crystal  space group  case  theory  result  expt.
LiGaSiO4  I-4  -  DFT-PBE  density 3.26 g/cm³; energy above competing phases 31 meV/atom; cohesive energy 5.38 eV/atom  -
KPtTl2  R-3m  -  r²SCAN+rVV10  density 8.99 g/cm³; energy above competing phases 71 meV/atom; cohesive energy 3.07 eV/atom; states at Fermi level 0.32 per eV per atom  -
EuIr3P  I4/mmm  -  DFT-r2SCAN  density 14.84 g/cm³; energy above competing phases 30 meV/atom; cohesive energy 6.09 eV/atom; states at Fermi level 0.67 per eV per atom  -
Hf2BN  #63  -  DFT-PBE  density 12.74 g/cm³; energy above competing phases 49 meV/atom; cohesive energy 7.30 eV/atom; states at Fermi level 0.27 per eV per atom  -
InMn2AsTe  #107  -  r²SCAN+rVV10  density 5.63 g/cm³; energy above competing phases 70 meV/atom; cohesive energy 3.36 eV/atom  -
HgAgSI  #51  -  r²SCAN+D4  density 6.65 g/cm³; energy above competing phases -8 meV/atom  HgAgSI (high-temperature orthorhombic): density = 6.7 g/cm³ (X-ray density)
InBaTl3Te3  #42  -  r²SCAN+rVV10  density 7.52 g/cm³; cohesive energy 3.17 eV/atom  -
PdK4Se4S  #25  -  r²SCAN+rVV10  density 3.75 g/cm³; energy above competing phases 31 meV/atom; cohesive energy 3.18 eV/atom  -
RbBr5  #100  -  r²SCAN+rVV10  density 4.08 g/cm³; cohesive energy 2.07 eV/atom  -
half-Heusler NiGdSb  -  -  DFT-r2SCAN  density 8.66 g/cm³; energy above competing phases -45 meV/atom; cohesive energy 4.69 eV/atom  -
Ga2MoLi  #225  no spin  DFT-r2SCAN  density 6.88 g/cm³; cohesive energy 3.16 eV/atom; states at Fermi level 0.903 per eV per atom  -
NiLu  #63  -  DFT-r2SCAN  density 10.54 g/cm³; energy above competing phases -47 meV/atom; cohesive energy 4.94 eV/atom; states at Fermi level 0.63 per eV per atom  -
senarmontite (Sb2O3)  -  -  r²SCAN+D3  density 5.63 g/cm³; energy above competing phases -34 meV/atom  density = 5.583 g/cm³ (senarmontite, X-ray density)
GaRbH2  #62  -  DFT-r2SCAN  density 3.26 g/cm³; energy above competing phases 10 meV/atom; cohesive energy 2.36 eV/atom  -
NiNa2F4  #14  -  r²SCAN+U  density 3.44 g/cm³  -
Mn3O4  #121  -  r²SCAN+U  density 4.08 g/cm³  Mn3O4 (hausmannite, I41/amd): density = 4.856 g/cm³ (natural mineral, specific gravity)
HfI2Br2  P2/c  -  r²SCAN+rVV10  density 5.39 g/cm³; energy above competing phases 8 meV/atom; cohesive energy 3.80 eV/atom  -
Hf5Sn2Te3Se9  Pm  -  DFT-r2SCAN  density 6.48 g/cm³; energy above competing phases 51 meV/atom; cohesive energy 4.76 eV/atom  -
Si2N3H  Cmc21  -  DFT-r2SCAN  density 2.74 g/cm³; energy above competing phases -20 meV/atom; cohesive energy 5.43 eV/atom  -
CoO2  #122  -  r²SCAN+U+rVV10  density 2.94 g/cm³  -
RuNiSrB2  #129  -  DFT-r2SCAN  density 5.76 g/cm³; energy above competing phases 152 meV/atom; cohesive energy 5.30 eV/atom; states at Fermi level 0.55 per eV per atom  -
NiPrSi2  #63  -  DFT-PBE  density 6.02 g/cm³; energy above competing phases -53 meV/atom; states at Fermi level 0.44 per eV per atom  -
Sc2O2S  #194  -  DFT-r2SCAN  density 3.77 g/cm³; energy above competing phases -35 meV/atom  -
Be2Pd3U  #191  -  DFT-PBE  density 10.63 g/cm³; energy above competing phases 89 meV/atom; cohesive energy 4.56 eV/atom; states at Fermi level 0.89 per eV per atom  -
K4Te3  #123  -  r²SCAN+rVV10  density 3.12 g/cm³; energy above competing phases 141 meV/atom; cohesive energy 2.57 eV/atom; states at Fermi level 0.11 per eV per atom  -
Na6Li3As  Pmmn  -  DFT-PBE  density 1.37 g/cm³; energy above competing phases 72 meV/atom; cohesive energy 1.65 eV/atom; states at Fermi level 0.35 per eV per atom  -
Pt3Mg6Gd  #187  -  DFT-r2SCAN  density 7.26 g/cm³; cohesive energy 3.75 eV/atom; states at Fermi level 0.351 per eV per atom  -
ordered Cd0.5Zn0.5Cl2  #10  -  r²SCAN+rVV10  density 3.59 g/cm³; energy above competing phases 15 meV/atom  -
Ti2B2N  #166  no spin  DFT-PBE  density 4.86 g/cm³; cohesive energy 6.97 eV/atom; states at Fermi level 0.21 per eV per atom  -
TbRu2Si2  I4/mmm  -  DFT-r2SCAN  density 8.37 g/cm³; energy above competing phases -174 meV/atom; states at Fermi level 0.42 per eV per atom  -
CuAgTlF5  #15  -  DFT-r2SCAN  density 6.31 g/cm³; energy above competing phases 74 meV/atom; cohesive energy 3.33 eV/atom  -
ThSO8Se  #119  -  DFT-r2SCAN  density 4.86 g/cm³; cohesive energy 5.02 eV/atom  -